Simulation summary

With r²SCAN on HSE06 geometries, we obtain for Al on Si's site next to vanadium (V, which isn't a vacancy) on Si's site in 4H-SiC (P63mc) (4H polytype, charge -1, spin 1/2, on the hexagonal site of Si and the quasi-cubic site of Si, about Cs symmetry, nucleus: C with 3 Si at 1.87 Å and 1 V at 1.97 Å, 1.97 Å from the atom with the most spin, mean of 2 alike) a net spin on the atom (in its Voronoi cell) of -0.008 electrons.

With RPBE//rev-vdW-DF2, we obtain for CH3N(CH)CH2CH2N(CH3)CH3 adsorbed on Al-terminated Ni2Al3(10-11) (remark: the same calculation in rev-vdW-DF2 missed its lab check) a formation energy (against CH4(g), NH3(g) and H2(g)) of 7.39 eV.

Calculations on a regular Si-N bond in the near-interface region between nitrided SiO₂ and the polar faces of 4H-SiC (1.2 Å into the 4H-SiC from interface 2, the C face, (000-1), of 4H-SiC against nitrided SiO2, total charge 0, reaction: Si-N + H2 → Si-H + H-N) with RPBE (remark: one path at one site in one model; not checked against measurements) yield a forward barrier of 1.76 eV, a reverse barrier of 0.59 eV and a reaction energy (final less initial state) of 1.17 eV.

With r²SCAN with half a core hole, we obtain for an O atom (neighbours Ga at 1.85 Å (which has 4 O), Ga at 1.91 Å (4 O), In at 2.29 Å (5 O); 1.82 Å from the defect) at an O vacancy (charge +2; the missing O was bonded to 1 In, 2 Ga and 1 Zn; nearest metals Ga at 1.9 Å, Ga at 2.2 Å, Zn at 2.3 Å, In at 2.7 Å and Ga at 3.0 Å) in In-Ga-Zn oxide (amorphous, 2:3:1 metal atomic ratio) (spectral broadening 1 eV, measured ZnO peak used as the energy calibration standard) (remark: such values missed their lab check; a learned potential made the glass) a peak energy of the O K-edge absorption (5th of 5 peaks) of 546.3 eV.

With LAK on r²SCAN geometries, we obtain for an O atom (bonded to 2 In and 2 Zn; 3.78 Å from the defect) at an O vacancy (charge +2; the missing O was bonded to 2 In and 1 Zn; nearest metals In at 2.4 Å, Zn at 2.6 Å, In at 2.8 Å, In at 3.0 Å and In at 3.1 Å) in amorphous In-Zn oxide (In:Zn = 2:1) (remark: such values missed their lab check; a learned potential made the glass) a quadrupole coupling C_Q of ¹⁷O of 2.07 MHz.

Calculations on a sulfur–hydrogen defect pair (S_C–Hᵢ) in C (Fd-3m) (most stable geometry for each charge state) with HSE06 hybrid DFT yield a change in formation energy at a hydrostatic volume change of -1.5% (charge -1, Fermi level at the valence band top) of 500 meV, a change in formation energy at a hydrostatic volume change of +1.5% (charge -1, Fermi level at the valence band top) of -491 meV, a change in formation energy at -1% strain under uniaxial stress along [110] in the most favourable orientation (charge -1, Fermi level at the valence band top) of 47 meV and a change in formation energy at +1% strain under uniaxial stress along [110] in the most favourable orientation (charge -1, Fermi level at the valence band top) of -667 meV.

Calculations on a zirconium–zirconium defect pair (Zr_Si–Zr_Si) in low quartz (SiO₂) (charge -1, spin 1/2, about C1 symmetry, nucleus: Zr with 4 O at 1.97 to 1.99 Å, part of the defect and with the most spin) with HSE06 hybrid DFT (remark: hardly checked against measurements for such a metal; a lower, rearranged state exists; the orbital term is left out, and may be large; the isotropic part lacks core polarization) yield an axial ⁹¹Zr hyperfine coupling b (A∥ = a + 2b) of -13.0 MHz.

Calculations on Se on Si's site next to interstitial O in diamond cubic Si (Fd-3m) (charge +1, spin 1/2, about Cs symmetry, nucleus: Si with 4 Si at 2.35 to 2.37 Å, 5.82 Å from the atom with the most spin, mean of 2 alike) with r²SCAN on HSE06 geometries (remark: probably depends on the cell's size; the isotropic part lacks core polarization) yield an isotropic ²⁹Si hyperfine coupling a of -18.0 MHz and an axial ²⁹Si hyperfine coupling b (A∥ = a + 2b) of -0.57 MHz.

Calculations on interstitial F in TiTaN2 (I41/amd) (most stable site, F next to 1 Ti and 2 Ta and 4 N, host N displaced off the lattice sites, F taken from HF with release of H2) with r2SCAN meta-GGA (remark: not checked against measurements; the real crystal is probably full of vacancies, unlike this ideal one) yield a solution energy (without zero-point energy) of 3.92 eV and a solution energy (with zero-point energy) of 3.88 eV.

Calculations on a nitrogen–strontium defect pair (N_O–Sr_Hf) in o-HfO₂ (Pca2₁) (charge 0, spin 1/2, on the O site with 3 Hf at a mean 2.10 Å, about C1 symmetry, nucleus: Sr with 7 O at 2.34 to 2.92 Å and 1 N at 2.71 Å, part of the defect, 2.71 Å from the atom with the most spin) with PBEsol on HSE06 geometries (remark: the electron may be partly the host's own; the isotropic part lacks core polarization) yield an isotropic ⁸⁷Sr hyperfine coupling a of -0.07 MHz and an axial ⁸⁷Sr hyperfine coupling b (A∥ = a + 2b) of -0.30 MHz.

With DFT (PBEsol), we obtain for the band of the C-C stretch of CH2 bonded to C and Si (mixed with the rock of CH3 bonded to C; the higher in wavenumber of 2 such; one mode per cell) at the reacting site after the step N-H* + Si(nPr)Cl3 → N-Si(nPr)Cl2* + HCl on β-Si3N4(0001) with 6.0 NH2 and 6.0 NH per nm² (1.5 nm² cell) (remark: not checked against measurements; the product may have lower forms; rough, from few k-points) an infrared intensity (per cell, summed over both in-plane directions) of 32 km/mol.

Calculations on the reaction O-H* + Zr(NMe2)4 → O-Zr(NMe2)3* + HNMe2 (first ligand exchange) on hydroxylated ZrO₂(-111) (monoclinic) with 2.3 terminal OH, 2.3 bridging OH and 2.3 H₂O per square nanometre (1.33 nm² surface cell) with ωB97M-V//r²SCAN+rVV10 (remark: not checked against measurements; other bonds change too) yield an adsorption energy before reaction (negative if bound) of -1.71 eV, a reaction energy (from the separated reactants to the separated products) of -2.27 eV and a reaction energy (from the separated reactants to the adsorbed products, before desorption) of -2.05 eV.

Calculations on copper substituting for germanium in GeSi₃ (P-4m2) (ordered phase of the alloy) with DD-RSH-CAM (remark: less sure for a partly filled d or f shell; a charge may not be stable; this method missed its lab check) yield a transition level below conduction band (-1/-2) of 0.02 eV.

Calculations on an isolated GaN(0001) slab of 7 cation planes built from the P6_3mc wurtzite phase (2×2 supercell, 3 OH⁻ added on the face P points toward and 3 H⁺ on the opposite face, 1 substitutional Al_Ga per 35 Å² in the outermost cation layer of that opposite face) with r²SCAN+rVV10 (remark: not checked against measurements) yield a solution energy (taking up wurtzite AlN and giving off wurtzite GaN) of 0.016 eV per Al.

Calculations on Hf-doped SrZrO₃ perovskite (2 Hf replacing Zr per 8 f.u.) (one SQS supercell relaxed to zero stress, P21/m symmetry) with r²SCAN+rVV10 (remark: not checked against measurements) yield a largest displacement of O from its ideal site of 0.46 Å.

Calculations on an O atom (bonded to 3 In and 1 Ga; to 2 In and 1 Ga without the defect; 3.26 Å from the defect) at interstitial H (charge -1; as a hydroxyl; nearest metals In at 2.7 Å, In at 2.8 Å, In at 2.8 Å, In at 3.0 Å and In at 3.0 Å) in amorphous In-Ga-Zn oxide (In:Ga:Zn = 10:1:1) with r2SCAN meta-GGA (remark: not checked against measurements; a learned potential made the glass; metals trap two of the electrons, and in HSE06 such forms are almost never as stable as charge +1; includes a lasting rearrangement of the glass; without the cell's charged background, about 0.2 eV higher per unit of positive charge; with the core hole its sign may differ) yield an initial-state O 1s binding-energy shift (relative to its element's mean in the defect-free film) of -0.33 eV and an initial-state O 1s binding-energy shift (relative to the same atom without the defect) of -0.35 eV.